DFT results

Al₁₀Fe₄Ni₅ (P4/m) by r2SCAN meta-GGA → mean atomic volume 12 Å3/atom